Simulation summary

When LiH3O2 in C2/m (biaxial ε_∥ = +0.75%, (001) plane) is calculated with r2SCAN+D4, the effective mass of electrons is 0.56 m0.